Simulation summary

crystal & symmetry & system & theory & remark & result \\
\hline
rock-salt gallium monotelluride & No. 225 & (110) facet, 10.2 Å thick film & GGA-PBEsol & - & γ_surf 0.50 J m⁻² \\
chalcopyrite-type zinc germanium diphosphide & - & Ir replacing Zn (Ir_Zn), 1 of 8 replaced & GGA-PBEsol & doubtful & substitutional energy 0.74 eV \\
Hf6CuZn5 & C2/m & neutral Zn vacancy (site 3 of 3), 24-atom cell & r²SCAN & - & average outward displacement of the defect's nearest neighbors -0.082 Å; maximum change in position of a host atom 0.107 Å \\
Mg₂SeTe & No. 122 & - & HSE & - & Voigt–Reuss–Hill shear modulus 15.50 GPa; VRH Young's modulus 41.52 GPa; elastic stiffness constant C11 55.26 GPa; elastic stiffness constant C12 36.93 GPa; elastic stiffness constant C13 36.96 GPa; elastic stiffness constant C33 54.96 GPa \\
ZrNbNO3 & P21 & (100) surface, 14.9 Å film & r²SCAN & - & calculated band gap 2.93 eV \\
Na2PbMnBr6 & R3 & neutral Br vacancy (site 2 of 2), 30-atom cell & r²SCAN & doubtful & total magnetic moment per cell 16 Bohr magnetons \\
Ti₁₀Sn₇ & No. 162 & Zr replacing Ti (Zr_Ti) (14-fold site), 1 of 20 replaced & r²SCAN & - & a-axis length 8.221 Å; lattice parameter c 5.605 Å; average bond length at the dopant site (14 nearest neighbors) 3.088 Å; volume change per atom 1.040 % \\
HfZn₂Ga₂ & No. 63 & - & GGA-PBEsol & - & elastic Debye temperature θ_D 360.0 K \\